Ni_3/TiC(100) (clean surface), unreacted with the surface by r²SCAN+rVV10 (remark: this method missed its lab check) => ΔE(upright or heaped − flat-lying) 1.50 eV
In/Si(100)-p(2×2) (single adatom, clean surface with buckled dimers), unreacted with the surface by r²SCAN+rVV10 (remark: this method missed its lab check) => adatom adsorption energy vs. free atom, sign chosen so that positive means bound 2.76 eV
ordered Mg0.75Cd0.25Te [P-43m, no. 215], Te-site I, an ordered alloy, with the pure elements as reservoirs by rev-vdW-DF2 with HSE06 band edges (remark: not checked against measurements) => E_form (EF at midgap) 0.10 eV, ground-state defect charge for EF − EV = Eg/2 1 e
the reactant complex of the gas-phase protolysis Sc(OH)2Cl + H2O → Sc(OH)3 + HCl, singlet by r²SCAN-D4//ωB97X-D3(BJ) (remark: not checked against measurements) => enthalpy relative to the separated reactants at 298 K -99.8 kJ/mol
reaction TaH3Cp2(g) + 6 SiH2I2(g) → TaSi2(s) + cyclo[CH(SiH3)CHCHCHCH](g) + 3 SiI4(g) + 5/3 CH3CCH(g) + 31/6 H2(g) by ωB97M(2) with measured sublimation enthalpies and rev-vdW-DF2's formation energy of the solid (remark: the same calculation in ωB97M-V missed its lab check) => heat of reaction at 298 K (ΔH) 1.81 eV
Rh(Me-amd)(CO)2 + HI → RhI(CO)2 + HMe-amd (gas phase), HMe-amd: N,N'-dimethylacetamidine, Me-amd: N,N'-dimethylacetamidinate by collision-limit rate theory on ωB97M-V//ωB97X-D3(BJ) (remark: this method missed its lab check on rates; no saddle was found, and the real rate may be far lower; the pair may be trapped as a complex) => log10 of an upper limit on the reaction probability per collision at 100 °C in the high-pressure limit -0.1
polar o-Hf0.5Zr0.5O2 co-doped on the cation sublattice with Sc (9.38%) and V (9.38%), stress-free, one quasi-random Hf13Zr13Sc3V3O64 cell by HSE (remark: not checked against measurements; uncertain, as one strain is very soft) => Hill bulk modulus, BH 172 GPa, VRH shear modulus 71 GPa
hydroxyl-terminated monoclinic HfO2(-111) with 2.3 terminal and 2.3 bridged OH per nm², band of the bend of CH bonded to two C and Ru (mixed with the C-C stretch of CH bonded to two C and Ru; the 3rd highest in wavenumber of 6 such; 2 modes per cell) at the reacting site after the step O-H* + RuCp2 → O-Ru(C5H5)* + CpH, 1.3 nm² cell by rev-vdW-DF2 (remark: such values missed their lab check in r2SCAN+rVV10; the product may have lower forms) => mean harmonic wavenumber weighted by IR intensity 1035 cm-1
amorphous In-Zn-O with In:Zn = 5:1, O atom (bonded to 1 In and 3 Zn; 3.13 Å from the defect) at an O vacancy holding two H (charge +2; as one H on metal and a hydroxyl; the missing O was bonded to 2 In and 1 Zn; nearest metals Zn at 1.9 Å, In at 2.3 Å, In at 2.5 Å, Zn at 2.7 Å and In at 3.4 Å) by r²SCAN (remark: such values missed their lab check; a learned potential made the glass) => electric quadrupole coupling constant C_Q of the O-17 nucleus -0.41 MHz, electric-field-gradient (EFG) asymmetry η 0.88
baddeleyite (zirconia), Zr-site Mo by HSE (remark: less sure for a partly filled d or f shell; the host's gap may be too narrow) => (+1/+2) charge transition level above the VBM 2.11 eV, (+1/+2) charge transition level below the CBM 3.17 eV, (0/+1) charge transition level above the VBM 2.69 eV, donor ionization energy (0/+1) 2.60 eV
amorphous In-Zn oxide (In:Zn = 1:5), O atom (bonded to 1 In and 3 Zn; 3.24 Å from the defect) at an O vacancy holding one H (charge +1; as H on metal; the missing O was bonded to 1 In and 3 Zn; nearest metals In at 2.0 Å, Zn at 2.1 Å, Zn at 2.3 Å, Zn at 3.1 Å and Zn at 3.2 Å) by HSE06 on r²SCAN geometries (remark: such values missed their lab check; a learned potential made the glass) => electric quadrupole coupling constant C_Q of the O-17 nucleus 2.93 MHz
wurtzite aluminum nitride [P63mc, no. 186], Al-site B paired with Al-site Ca, in its lowest form at each charge by r²SCAN (remark: not checked against measurements) => relaxation volume in charge state +1 with the Fermi level at the valence band maximum 8.2 Å^3, defect relaxation volume in charge state +1 at EF = E_CBM 15.0 Å^3, ∂E^f/∂ε_biax, (001) plane, tensile ε > 0, q = +1, EF = VBM -121 meV/%, strain derivative of the defect formation energy for uniaxial stress along [100] (tensile strain positive), charge state +1, EF at the VBM, minimum over defect orientations -85 meV/%, max. dE_f/dε over orientations (uniaxial stress ∥ [100], tensile ε > 0, q = +1, EF = E_VBM) 39 meV/%
alpha-tungsten monoboride by RPBE + Boltzmann transport (remark: the same calculation in r2SCAN missed its lab check) => ρph along the a axis at 295 K 15.4 μΩ·cm, electron-phonon resistivity at 295 K along [001] 21.1 μΩ·cm, phonon-limited electrical resistivity at 295 K, averaged over directions 16.9 μΩ·cm
magnesium aluminate spinel [Fd-3m, no. 227], Fe interstitial defect by r²SCAN with HSE06 band edges (remark: a lower state may be missing; a charge may not be stable; the carriers may be the host's own) => most positive stable charge state 4 e
tetragonal strontium titanate [I4/mcm, no. 140], Ti-site Co, charge 0, spin 1/2, about C1 symmetry, nucleus: O with 1 Co at 1.91 Å, 1 Ti at 1.98 Å and 4 Sr at 2.66 to 2.77 Å, 1.91 Å from the atom with the most spin by r²SCAN on HSE06 geometries (remark: some of the distortion may be the host's own) => ¹⁷O quadrupole coupling constant -6.11 MHz, integrated spin magnetization in the atom's Voronoi volume -0.038 electrons
reaction Ru(chd)(CO)3* → Ru(cyclo[CH2CHCHCHCHCH])(CO)3* + H* on Al-terminated RuAl(100) precovered with 6.2 CH3 per nm², 1.61 nm² cell, chd: 1,3-cyclohexadiene by harmonic transition-state theory on RPBE//rev-vdW-DF2 (remark: the barrier may be too high, as the path starts above the reactants' lowest state; may be too fast, as any rise to the separated fragments isn't counted) => base-10 logarithm of the reaction probability per incident gas molecule at 300 °C, if not blocked by the layer -49.9
NbSi2 [P6222], free-standing 0.87 nm diameter [0001] nanowire, 27 atoms per repeat, as Nb9Si18, 300 K, current along the wire by PBEsol on rescaled r²SCAN geometries (remark: not checked against measurements; partly reconstructed from the ideal cut; functionals differ widely on its moments; very sensitive to the Fermi level) => ballistic conductance at E − EF = -0.2 eV 1.48 G₀, ballistic conductance at E − EF = -0.1 eV 0.713 G₀, ballistic conductance at E − EF = +0.1 eV 1.70 G₀, ballistic conductance at E − EF = +0.2 eV 2.23 G₀
amorphous Ga-Zn-O with Ga:Zn = 1:1, O atom (bonded to 2 Ga and 1 Zn; 3.72 Å from the defect) at an O vacancy with one H 2.8 Å away (charge -1; as H on metal; the missing O was bonded to 2 Ga and 1 Zn; the metals nearest to the vacant site are Ga at 1.5 Å, Zn at 1.9 Å, Ga at 2.1 Å, Zn at 3.3 Å and Ga at 3.4 Å) by LAK on r²SCAN geometries (remark: such values missed their lab check; a learned potential made the glass; metals trap two of the electrons) => electric quadrupole coupling constant C_Q of the O-17 nucleus 3.53 MHz
gas-phase reaction MoO2(acac)2 + SiH3NHSiH3 → MoO2(N(SiH3)2)(acac) + Hacac, second reactant: a molecular model of an imide bridge; surface modeled: silicon nitride; Hacac: acetylacetone (enol), acac: acetylacetonate by transition-state theory with Eckart tunneling on PW6B95-D3(BJ)//ωB97X-D3(BJ) (ωB97X-V for some structures) (remark: not checked against measurements) => base-10 logarithm of the limiting high-pressure rate constant k∞ in cm³ molecule⁻¹ s⁻¹ at 100 °C -19.6, base-10 logarithm of the limiting high-pressure rate constant k∞ in cm³ molecule⁻¹ s⁻¹ at 200 °C -18.8, base-10 logarithm of the limiting high-pressure rate constant k∞ in cm³ molecule⁻¹ s⁻¹ at 300 °C -18.2, base-10 logarithm of the limiting high-pressure rate constant k∞ in cm³ molecule⁻¹ s⁻¹ at 400 °C -17.8
iridium oxide [P42/mnm, no. 136], Mn diffusion via vacancies, on Ir's site, paired with a vacancy of Ir, rich limits set by the pure elements or spontaneous vacancies, ignoring other compounds by RPBE on r²SCAN geometries (remark: the same calculation in r2SCAN missed its lab check; a saddle isn't fully relaxed; a lower path may be missing; diffusion in real samples may be far faster) => activation energy of diffusion with equilibrium vacancies, Ir-rich 5.94 eV, activation energy of diffusion with equilibrium vacancies, O-rich 4.12 eV
otherwise clean InAs(111)B-2×2, reaction C2H5* → H* + C2H4(g) (β-hydride elimination; the group's β H atom goes to a surface As atom that is bonded to its site) at two atoms of one trimer (As-C2H5 and bare As), 1.92 nm² cell by HSE06-D3(BJ)//r²SCAN+rVV10 (remark: not checked against measurements; a higher saddle may lie on the way; other bonds change too; the forward barrier counts from a state in which a bond has already changed; the saddle covers only part of the step; the surface rearranged as it relaxed) => activation barrier from the start of the path 1.90 eV, Ea,rev (from adsorbed products) 0.69 eV
hydroxylated MgO(111), with 13.1 bridging OH per nm², surface Mg atom (bonded to 5 O, and to F of the adsorbate; 1.1 Å below the adsorbate-free surface's top heavy atom; Mg-O 2.01 to 2.12 Å, Mg-adsorbate F 1.98 Å; one of 2 alike) beside reacted WF6 (split into F5OW (with O from the slab, with no bond to the surface) and F (on Mg)), coverage 1.09 per nm² by PBEsol ΔSCF on r²SCAN+rVV10 geometries (remark: its lab check passed, but had no case like this; other products may be lower) => EB(Mg 2p3/2) − EB(substrate Mg 2p3/2) 0.05 eV
gaseous FeCp(SiH3)(CO), name: carbonyl(cyclopentadienyl)(silyl)iron by binary-encounter-Bethe (BEB) theory on G0W0 levels//ωB97X-D3(BJ) (remark: not checked against measurements) => total electron-impact ionization cross section at 10 eV 0.520 Å², total electron-impact ionization cross section at 12 eV 1.55 Å², total electron-impact ionization cross section at 15 eV 3.77 Å², total electron-impact ionization cross section at 20 eV 8.33 Å², total electron-impact ionization cross section at 30 eV 15.3 Å², total electron-impact ionization cross section at 50 eV 21.2 Å²
amorphous Ga-Zn-O with Ga:Zn = 2:1, O atom (neighbours Ga at 1.79 Å (which has 4 O), Ga at 1.83 Å (4 O), Zn at 1.96 Å (4 O)), defect-free, quenched sample 4, 1 eV broadening, energy scale calibrated to ZnO's measured peak by LAK with a full core hole on r²SCAN geometries (remark: not checked against measurements; a learned potential made the glass) => absolute height of the 1st of 2 peaks in the oxygen K-edge absorption spectrum 1.25 Mb, O K-edge absorption cross section at the 2nd of 2 peaks 0.51 Mb